- ordered W₀.₅Mo₀.₅O₂, atomically thin sheet: revPBE ionisation energy 6.4 eV